compound  space group  system  theory  remark  result
3C-SiC:Ga (F-43m, [Ga] = 3.0×10²¹ cm⁻³, 6.25% of Si sites)  -  periodic array of neutral dopants, at the undoped r2SCAN lattice  r2SCAN  the same calculation in HSE06 missed its lab check  change in m_opt with SOC relative to without SOC (undoped host, RBA, matched hole density) 0.0 %
surface reaction H2O* + Cl* → HCl* + OH* on the Al-terminated Al3Ta(110) surface  -  -  harmonic transition-state theory on RPBE//rev-vdW-DF2  a lower minimum lies just before the saddle  lg(k_f/s⁻¹) at 200 °C, site-normalised, unit coverages 7.2; lg(k_f/s⁻¹) at 300 °C, site-normalised, unit coverages 8.0; lg(k_f/s⁻¹) at 400 °C, site-normalised, unit coverages 8.5
sinoite (disilicon dinitride oxide)  -  H–O defect pair (H_i–O_N), charge +1, spin 1/2, about C1 symmetry, nucleus: O with 2 Si at 1.60 to 1.65 Å, 2.34 Å from the atom with the most spin  PBEsol on HSE06 geometries  this charge is never the stable one  isotropic part of the ¹⁷O hyperfine tensor -27.3 MHz; ¹⁷O dipolar hyperfine coupling T (A∥ = a_iso + 2T) -5.50 MHz; C_Q(¹⁷O) -5.14 MHz; site spin magnetisation (Voronoi-cell integration) 0.034 electrons
zinc-blende Si0.5Ge0.5  -  H–vacancy defect pair (H_i–V_Si), an ordered alloy, charge 0, spin 1/2, about Cs symmetry, nucleus: Ge with 3 Si at 2.40 to 2.50 Å and 1 H at 2.75 Å, 3.71 Å from the atom with the most spin, mean of 2 alike  HSE06  rough, as it's sensitive to the k-mesh; the isotropic part lacks core polarization  germanium-73 hyperfine tensor eigenvalue closest to zero -20.8 MHz; intermediate-magnitude principal value of the ⁷³Ge hyperfine tensor -21.5 MHz; largest-magnitude principal value of the ⁷³Ge hyperfine tensor -25.2 MHz
Al(CH3)Br2_ad → Al(CH3)Br_ad + Br_ad on Al-terminated γ-TiAl (110)  -  -  rev-vdW-DF2  -  d(Al–Br) at the transition state for the bond being cleaved 3.18 Å; modulus of the imaginary harmonic frequency of the transition structure on a rigid slab 41 1/cm; total net Bader charge of the adsorbed species in the TS geometry -1.23 e; zero-point energy contribution to the forward activation barrier -0.01 eV
ordered Hf0.5Zr0.5O2  P2_1, monoclinic  interstitial As atom (As_i), an ordered alloy  HSE06  a lower state may be missing; this method missed its lab check  max. stable charge state q 5 e
acac adsorbed on Mo(110)  -  acac: acetylacetonate  r2SCAN+rVV10//rev-vdW-DF2  the same calculation in rev-vdW-DF2 missed its lab check  ΔE_f (vs. CH4(g), H2O(g), H2(g)) 2.62 eV
ZrN  Fm-3m  Si on N's site, rich limits set by the pure elements or spontaneous vacancies, ignoring other compounds  r2SCAN  not checked against measurements  E_sol(Si), Zr-rich, μ_Si = E_bulk(Si) 2.28 eV; E_sol(Si), N-rich, μ_Si = E_bulk(Si) 4.50 eV
fluorine-passivated Si(100)-2×1 surface with a single F on every dimer atom  -  surface Si atom (bonded to F and 2 Si, and to N of the adsorbate; 1.3 Å below the adsorbate-free surface's top heavy atom) beside intact adsorbed SiMe3(NMe2), coverage 0.85 per nm²  HSE06 ΔSCF on r2SCAN+rVV10 geometries  its lab check passed, but had no case like this  Si 2p3/2 BE (vs. E_vac of the adsorbate-free surface, one-point calibration to experiment) 107.22 eV; ΔE_B(Si 2p3/2) relative to the substrate line 1.50 eV
reaction of adsorbed cyclo[C(CH2CH3)CH(O)CHCHCHCH] with adsorbed O to adsorbed cyclo[C(CH2CH2)CH(O)CHCHCHCH] and OH on Ru(10-15)  -  -  rev-vdW-DF2  -  d(C–H) at the transition state for the bond being cleaved 1.43 Å; H-O bond length in the transition state (forming bond) 1.24 Å; modulus of the imaginary harmonic frequency of the transition structure on a rigid slab 1337 1/cm; total net Bader charge of the adsorbed species in the TS geometry -1.61 e; zero-point energy contribution to the forward activation barrier -0.13 eV
neutral Cd atom interacting with a neutral Pt atom in vacuum  -  lowest electronic state found  scalar-relativistic r2SCAN  -  HOMO eigenvalue at an interatomic distance of 0.9 Å -6.72 eV; HOMO eigenvalue at an interatomic distance of 1 Å -6.30 eV; HOMO eigenvalue at an interatomic distance of 1.1 Å -5.56 eV; HOMO eigenvalue at an interatomic distance of 1.2 Å -5.08 eV; HOMO eigenvalue at an interatomic distance of 1.3 Å -4.88 eV; HOMO eigenvalue at an interatomic distance of 1.4 Å -4.79 eV
BaCu2P4  Fddd  r2SCAN structure, axes a < b < c  PBEsol  -  G/A (ballistic) across (111) 0.119 ×10¹⁵ S/m²